DFT results

According to rVV10, CrPd2Ag (space group P4/mmm) (at 16 GPa) has a net moment of 0.8 μB per atom. At the MACE-MPA-0 (machine-learned potential) level, Ag3 Al2 In1 Se6 (space group I2_12_12_1) shows an energy of formation of -0.6 eV per atom. According to SevenNet-0 (machine-learned potential), S2 Sc4 Se1 (space group R-3m) has a shear modulus (Hill average) of 23.32 GPa, a Young's modulus (Hill average) of 61.67 GPa, an elastic constant C11 of 82.74 GPa, an elastic constant C12 of 33.96 GPa, an elastic constant C13 of 49.28 GPa and an elastic constant C33 of 98.97 GPa. According to r2SCAN meta-GGA, manganese tetraboride (space group Immm) has a density of states within about 0.2 eV of the Fermi level of 0.099 states/eV per atom, a spin polarisation near the Fermi level of -21.29 % and a largest spin moment on one atom of 0.716 μB. At the MACE-MPA-0 (machine-learned potential) level, Pt1 Ta1 (space group Pm-3m) shows an energy of formation of -0.3 eV per atom. At the SCAN level, ordered Mn2Ga0.5Al0.5 (space group Cmmm) shows a density of states within about 0.2 eV of the Fermi level of 1.018 states/eV per atom. According to AM05, RbNaBa2P2 (space group P-4m2) has a lowest optical phonon at the zone centre (negative if imaginary) of 49.20 cm⁻¹. According to DFT (PBEsol), As1 Ge2 Mg2 P3 (space group Pm) (-3% [001] uniaxial strain, lateral dimensions fixed) has an energy relative to the unstrained cell of 6.096 meV/atom and a uniaxial stress, positive in tension of -2.858 GPa.